a (111)-oriented Ti$_2$Sc$_2$O$_7$ surface (space group C2/m) was studied in r2SCAN, where its surface energy equals 1.0 J/m².

Within HSE06+D3, Mo$_2$NaO$_4$F$_5$ (space group C2) is found to have a theoretical least direct gap of 5.31 eV, a theoretical band gap with spin-orbit coupling of 5.24 eV, a density of 3.07 g/cm³ and an energy above competing phases of 90 meV/atom.

Within HSE06, PbKF$_3$ (space group Pnma) is found to have a magnetic moment of 0.0 μB per atom.

Within r2SCAN, the (01-12) surface of Ni2In3 (space group P-3m1) (no spin) is found to have a work function of 4.6 eV.